Q: What does DFT (r2SCAN) give for thallium(I) arsenate (Tl3AsO4) [P63]?
A: The Fröhlich α (electrons) is 2.31, the e⁻ polaron binding energy is 65 meV, the effective mass of the electron polaron is 0.62 mₑ, the hole Fröhlich coupling constant is 4.48, the hole-polaron binding energy Eb is 132 meV and the effective mass of the hole polaron is 5.2 mₑ.

Task: estimate the r2SCAN+rVV10 and r2SCAN result for ZrOTe [P4/nmm].
Answer: Fröhlich α (electrons) 0.904, e⁻ polaron binding energy 34 meV, effective mass of the electron polaron 1.3 mₑ, hole Fröhlich coupling constant 0.706, hole-polaron binding energy Eb 27 meV and effective mass of the hole polaron 0.55 mₑ